Simulation summary

RPBE//rev-vdW-DF2 gives Rh(MeCp) adsorbed on Rh(211) (remark: the same calculation in rev-vdW-DF2 missed its lab check) an energy of formation from Rh(s), CH4(g) and H2(g) of 6.19 eV.

HSE06 hybrid DFT gives the vacancy-B pair (V_C–B_C) in 4H-SiC (4H polytype, charge 0, spin 1/2, on the quasi-cubic site of C and the quasi-cubic site of C, about C1 symmetry, nucleus: B with 4 Si at 1.92 to 1.96 Å, part of the defect, 3.53 Å from the atom with the most spin) (remark: in a test radical the isotropic part was over 25% off the all-electron value) a ¹¹B isotropic HFCC of -2.02 MHz and a dipolar hyperfine coupling T of ¹¹B (A∥ = a_iso + 2T) of 0.79 MHz.